| crystal | system | theory | remark | result |
|---|---|---|---|---|
| oxygen impurity at the CSL Σ3 (111)[1-10] symmetric tilt boundary in face-centred cubic copper | substitutional at a Cu site 0.6 Å from the GB plane, one solute per 0.66 nm² | r²SCAN | this method missed its lab check; the solute relaxes over 1 Å off that site | energy of the segregated solute minus that of the solute on an interstitial site in bulk Cu 0.27 eV |
| O segregant at the N-terminated Cu(111)/TiN(111) coincidence interface | one impurity atom per 0.66 nm², near-coincidence match of 4:3 surface cells, in-plane rotation 30°, misfit accommodated by straining TiN -2.4% and -2.4% | GGA-PBEsol | not checked against measurements; an idealized interface, with no sites tried inside the TiN | solute binding energy at the most stable site relative to an interstitial site in bulk Cu, negative if bound -0.35 eV |